Calculated properties

wurtzite AlN, oxygen–zinc complex (O(N)–Zn(Al)), charge +1, spin 1/2, about Cs symmetry, nucleus: Al with 4 N at 1.87 to 1.91 Å, 1.91 Å from the atom with the most spin by PBEsol on HSE06 geometries (remark: the isotropic part lacks core polarization) -> ²⁷Al Fermi contact coupling A_iso -11.4 MHz, b(²⁷Al) = (A∥ − A_iso)/2 0.81 MHz
alpha-Al₂O₃, gold interstitial defect (Auᵢ), charge 0, spin 1/2, about C1 symmetry, nucleus: Al with 5 O at 1.79 to 1.95 Å, 2.28 Å from the atom with the most spin by HSE (remark: this charge is never the stable one; the isotropic part lacks core polarization) -> ²⁷Al Fermi contact coupling A_iso 137 MHz, b(²⁷Al) = (A∥ − A_iso)/2 8.37 MHz